{"formula": "amorphous InGaZnO4", "case": "Ga atom (bonded to 4 O and 1 H; to 4 O without the defect; 1.74 Å from the defect) at an O vacancy holding one H (charge -1; as H on metal; the missing O was bonded to 2 Ga and 1 Zn; nearest metals Ga at 1.9 Å, Zn at 2.1 Å, Ga at 2.7 Å, Ga at 3.1 Å and Zn at 3.4 Å)", "xc": "LAK on r²SCAN geometries", "remark": "such values missed their lab check; a learned potential made the glass; it may ionize in a larger cell; metals trap two of the electrons, and in HSE06 such forms are almost never as stable as charge +1", "⁷¹Ga quadrupole coupling constant (C_Q) [MHz]": 17.0}